| compound | space group | system | functional | remark | F 1s binding energy minus that of fluorine substituting for oxygen in charge state +1 [eV] |
|---|---|---|---|---|---|
| α-Al$_{2}$O$_{3}$ | R-3c, rhombohedral | F-vacancy pair (F$_{\mathrm{O}}$–V$_{\mathrm{Al}}$), charge -2, atom: F with 3 Al at 1.87 to 2.09 Å, part of the defect | HSE06 ΔSCF on r²SCAN geometries | such values missed their lab check, which had only other elements | -1.35 |